Computed values

With PBEsol, we obtain for Y2Co2Cu (space group Immm) a magnetic moment of 0.1 μB/atom.
Calculations on Mn2As (space group P4/nmm) with AM05 yield a magnetic moment of 1.6 μB/atom.
With PBEsol, we obtain for FeIr₂Rh (space group I4̄m2) (4 GPa) a magnetic moment of 0.6 μB/atom.
With LC-ωPBE, we obtain for NaLi₂MoF₆ (space group R3̄) ([0001] axis strained by +3%, remaining dimensions unchanged) a magnetic moment of 0.3 μB/atom.